First-principles data

Within r2SCAN meta-GGA, an In atom (bonded to 5 O; 3.09 Å from the defect) at interstitial H (charge +1; as a hydroxyl; nearest metals In at 2.7 Å, Zn at 2.8 Å, In at 2.8 Å, In at 3.1 Å and In at 3.1 Å) in a-InGaZnO4 cooled at a rate of 270 × 10¹² K/s (remark: not checked against measurements; a learned potential made the glass; includes a lasting rearrangement of the glass; without the cell's charged background, about 0.2 eV higher per unit of positive charge; with the core hole its sign may differ) is found to have an In 1s binding energy shift in the initial-state approximation, relative to the In mean in the pristine film of 0.10 eV and an initial-state ΔBE(In 1s) vs. the same atom without the defect of -0.38 eV.